Computed values

[HSE06 ΔSCF on r2SCAN+rVV10 geometries] α-cristobalite SiO2(101) surface with 4.9 single silanol groups per nm², C atom (in C4H12NO3Si; bonded to 3 H and Si) of the adsorbed product of the step O-SiMe2(NMe2)* + O3 → O-SiMe(NMe2)(CH2-OOOH)* (earlier: SiMe2(NMe2)2 binds at O-H and loses NMe2 as HNMe2), coverage 0.61 × 10¹⁴ cm⁻² (remark: its lab check passed, but had no case like this; the product may have lower forms): core-level C 1s binding energy (from the vacuum level of the adsorbate-free surface, calibrated to one measured line) = 290.16 eV